MVS run on L12 MnPd₃ finished: average DOS within approximately ±0.2 eV of the Fermi level = 0.822 states/eV per atom, spin polarization around the Fermi energy = -26.84 %, max. atomic spin moment ms = 4.147 μB [experiment: MnPd3 (long-period Cu3Au-type superlattice, I4/mmm): ordered moment = 4.1 μB (powder, for Mn, neutron diffraction)]
HSE06 run on NbAu4 [I4/m], (100) surface, 9.6 Å film finished: average DOS within approximately ±0.2 eV of the Fermi level = 0.452 states/eV per atom
HSE06 run on Ta₃C₂(112̄0) slab [R3̄m, no. 166], t_film = 10.9 Å finished: average DOS within approximately ±0.2 eV of the Fermi level = 0.403 states/eV per atom
r2SCAN run on Co₂Pd₃ [R3̄m, no. 166] finished: average DOS within approximately ±0.2 eV of the Fermi level = 0.927 states/eV per atom, spin polarization around the Fermi energy = -64.60 %, max. atomic spin moment ms = 2.120 μB